Calculated properties

1. ordered AgBSe0.5S1.5 (C2, no. 5): r2SCAN meta-GGA elastic constant (C11) 101 GPa, elastic constant (C12) 70.5 GPa, elastic constant (C13) 75.6 GPa, elastic constant (C22) 141 GPa, elastic constant (C23) 78.8 GPa, elastic constant (C33) 149 GPa
2. Al4 O11 Y4 (Pm, no. 6), electrons: HSE06 with spin–orbit coupling Seebeck coefficient at 900 K (doping 1e+18 per cm³) -731 μV/K, Seebeck coefficient at 900 K (doping 1e+19 per cm³) -533 μV/K, Seebeck coefficient at 900 K (doping 1e+20 per cm³) -336 μV/K, Seebeck coefficient at 900 K (doping 1e+21 per cm³) -146 μV/K